Formula & Method & q at E$_{F}$ = E$_{VBM}$ + E$_{g}$/2 [e] & Maximum stable defect charge q$_{max}$ [e] & Most negative stable charge state [e] \\
\hline
complex of Se_S and an adjacent in-plane V_S in a free-standing 2H-phase WS$_{2}$ monolayer & dielectric-dependent range-separated hybrid r²SCAN & 0.00 & 0.00 & -1 \\